Simulation summary

1. orthorhombic ordered CdS0.6Se0.4 [Immm], Cl substituting for S (site 1 of 2), 1 in 9: r²SCAN substitutional energy -0.57 eV
2. trigonal GeSb4STe6 [P-3m1], Hf substituting for Sb (next to 6 Te), 1 in 12: r²SCAN+rVV10 (remark: doubtful) substitutional energy -1.45 eV